Computed values

compound & space group & system & theory & remark & result \\
\hline
(111) face of silicon whose topmost atoms each carry a single hydrogen atom & - & surface Si atom (bonded to 3 Si, and to Hf of the adsorbate; 0.2 Å above the adsorbate-free surface's top heavy atom) beside the adsorbed product of the step Si-H* + Hf(NEtMe)4 → Si-Hf(NEtMe)3* + HNEtMe, coverage 0.87 × 10¹⁴ cm⁻² & r2SCAN on r2SCAN+rVV10 geometries & the product may have lower forms & ground-state QTAIM charge of Si -0.12 e; final-state Bader charge of Si, including the core-hole charge -1.44 e \\
(101) face of alpha-cristobalite (SiO$_2$) bearing 4.9 chlorine atoms per square nanometer & - & surface Si atom (bonded to 3 O and Cl; 2.4 Å below the surface's top heavy atom; one of 4 alike) & r2SCAN on r2SCAN+rVV10 geometries & - & ground-state QTAIM charge of Si 3.17 e; final-state Bader charge of Si, including the core-hole charge 3.25 e \\
bare, unpassivated NiSi(010) (space group No. 62, Pnma setting, b shortest) & - & surface Si atom (bonded to 4 Ni and Si, and to O of the adsorbate; 0.1 Å above the adsorbate-free surface's top heavy atom) beside adsorbed atomic O, coverage 0.89 × 10¹⁴ cm⁻² & r2SCAN on r2SCAN+rVV10 geometries & the thin slab distorts; the surface is metastable, as it has a lower form; a bond of the surface opens & ground-state QTAIM charge of Si 1.09 e; final-state Bader charge of Si, including the core-hole charge 0.40 e \\
indium monoarsenide (InAs) & F-43m & Si_In at the (111) intrinsic stacking fault, net charge +1 e & r2SCAN (VASP) & - & Bader charge of Si at the site nearest the fault plane 1.1 e; minimum Si–As separation for the site nearest the fault plane 2.418 Å; off-center displacement of Si at the site closest to the fault plane 0.01 Å; QTAIM charge of Si at a site remote from the fault 1.1 e; shortest Si–As bond length far from the fault 2.420 Å; Si off-site displacement (far from the fault plane) 0.00 Å \\
β-trisilicon tetranitride & - & Os substitutional on Si (OsSi), charge 0, atom: Si with 4 N at 1.69 to 1.75 Å, 3.0 Å from the defect & r2SCAN & - & Si Bader charge q (ground state) 3.09 e; Bader charge difference Δq of Si (defective minus pristine crystal) 0.01 e \\
4H-carborundum & - & vacancy–F complex (VC–FC), 4H polytype, charge +1, on the C site with 4 Si at 1.89 Å and the C site with 4 Si at 1.88 to 1.90 Å, atom: Si with 1 F at 1.64 Å, 2 C at 1.83 Å and 1 Si at 2.43 Å, 1.6 Å from the defect & r2SCAN & - & Si Bader charge q (ground state) 1.97 e; Bader charge difference Δq of Si (defective minus pristine crystal) -0.76 e \\
bare CoSi2(111), ending in a Si-Co-Si trilayer & - & surface Si atom (bonded to 3 Co, and to N of the adsorbate; 0.1 Å above the adsorbate-free surface's top heavy atom; one of 2 alike) beside intact adsorbed HfCp(NMe2)3, coverage 0.91 per nm² & r2SCAN on r2SCAN+rVV10 geometries & - & ground-state QTAIM charge of Si 0.92 e; final-state Bader charge of Si, including the core-hole charge 0.06 e \\
bixbyite diindium trioxide & Ia-3 & H–Si complex (H$_\text{i}$–Si$_\text{In}$), charge +2, on the In site with 6 O at 2.13 to 2.23 Å, atom: Si with 4 O at 1.67 to 1.69 Å, part of the defect & r2SCAN & - & Si Bader charge q (ground state) 3.16 e \\